1. Hf2TiAl (P4/mmm, No. 123): r²SCAN interband contribution to ε_2 at 3 eV 13, interband contribution to ε_2 at 5 eV 7.2
2. NiTi3S6 (P-31c): r²SCAN V_zz(Ni) 0.40 ×10²¹ V/m², asymmetry parameter η of the Ni EFG tensor 0.00, Ni NQCC (absolute value) 1.58 MHz, highest Ni NQR frequency 0.788 MHz, V_zz(S) 3.90 ×10²¹ V/m², asymmetry parameter η of the S EFG tensor 0.22
3. BaMgGaSn2 (I-4m2, No. 119): r²SCAN real part of the relative permittivity at 633 nm 5.6, ε″(633 nm) 30
4. MnPt5Si (P4/mmm, No. 123): r²SCAN lightness in the CIE L*a*b* color space 81, CIE a* 1, CIELAB yellow-blue coordinate b* 0.00, chroma in the CIE L*a*b* colour space 1